First-principles data

PBEsol run on WRh (space group Pmma), (100) surface, 8.8 Å film (remark: doubtful) finished: workfunction = 4.98 eV
PBEsol run on Ag2 K1 P1 Se4(100) surface (space group I4̄2m), 13.7 Å thick finished: calculated smallest valence-to-conduction band gap at the same k-point = 0.773 eV
PBEsol run on monoclinic ZnWO₄, Pd_Zn, 1/4 substitution finished: net spin magnetization integrated over the cell = 2 μ_B, largest local spin magnetic moment μ_spin = 1.144 μ_B
PBEsol run on TlAuI6 (space group C2/m), (110) surface, 12.9 Å film finished: conduction band minimum below the vacuum level = 5.15 eV
PBEsol+D3(BJ) run on NaBeP (space group P4/nmm) finished: formation enthalpy = -0.49 eV/atom
r2SCAN run on LaYAsSb (space group R3m), (11-20) surface, 6.5 Å film finished: IP = 3.71 eV
SevenNet-0+D3(BJ) (machine-learned potential) run on O6 S2 Sr1 (space group R3) (remark: without LO-TO splitting) finished: top zone-centre optical mode = 1132 1/cm
LDA run on Al1 Ir2 Sb1 Ta2 (space group I4̄2d) (remark: doubtful) finished: me* = 0.26 m0
LDA run on Al3 Cu1 Pt4 Sr2 (space group P4̄m2) finished: DOS within ~0.4 eV of EF = 0.443 states/eV per atom
r2SCAN run on N2 Nb1 O1 Y1(010) surface (space group Pmc2₁), 18.5 Å thick finished: conduction band minimum below the vacuum level = 2.93 eV
optB86b-vdW run on Mg2 Se1 Te1(110) surface (space group I4̄2d), 17.5 Å thick finished: conduction band minimum below the vacuum level = 3.58 eV
HSE06 run on Pd3S (space group Cmcm), (100) surface, 7.3 Å film finished: workfunction = 4.21 eV
BLYP run on P1 Se1 Y1 Zr1 (space group R3m), Vac_P[0], 28-atom host supercell, chemical potentials taken from the elemental phases (remark: doubtful: it includes the strain energy of another functional's geometry) finished: E_f = 3.91 eV
optB88-vdW run on Ag1 Ba5 Zn4(101) surface (space group P4/mmm), 11.8 Å thick finished: workfunction = 1.31 eV
HISS run on Co1 Mg1 Zn12(100) surface (space group C2/m), 10.4 Å thick finished: DOS within ~0.2 eV of EF = 0.219 states/eV per atom
HSE12s+SOC run on In1 Nb1 Zr2(110) surface (space group P4/mmm), 12.4 Å thick finished: calculated bandgap = 0.00 eV
BEEF-vdW run on Ge1 O5 Y2 (space group C2/c) (remark: doubtful: it includes the strain energy of another functional's geometry) finished: formation enthalpy = -3.00 eV/atom
PBEsol+DMFT run on Hf2 Se10 V2 Zr1 (space group C2/m), nanosheet, 1-layer finished: largest screened d-shell local moment in the paramagnetic phase = 1.205 μ_B, largest instantaneous d-electron local moment = 2.039 μ_B, quasi-particle mass in units of the bare band mass = 1.989
r2SCAN run on Rh7 V3(110) surface (space group C2/m), 14.5 Å thick finished: DOS within ~0.2 eV of EF = 0.886 states/eV per atom
HSE06 run on B2 Mn1 W2 (space group P4/mbm), Bᵢ[0], 30-atom host supercell, chemical potentials taken from the elemental phases (remark: not the ground state; doubtful: it includes the strain energy of another functional's geometry) finished: E_f = 3.44 eV
r2SCAN run on Mg1 O16 P4 Sn2 Zn1 (space group C2/m) finished: hole effective mass mh* harmonically averaged over directions = 1.972 m0, mixing energy relative to MgSnP₂O₈ and ZnSnP₂O₈ in the C2/m structure = 0.582 meV/atom
HISS run on Ti2Pd2Ag (space group P4/mbm), (100) surface, 14.8 Å film finished: workfunction = 4.01 eV
HSE06 run on Nb7 Ta1 (space group I4/mmm), Ta_Nb[0] (site 1 of 3), 32-atom supercell finished: DOS within ~0.4 eV of EF = 1.198 states/eV per atom
HSE06 run on orthorhombic LuFeO3 (space group Pnma), (100) surface, 11.0 Å film finished: calculated bandgap = 2.37 eV [experiment: bulk LuFeO3 (orthorhombic perovskite, Pnma): optical gap = 2.06 eV (powder, UV-visible absorbance)]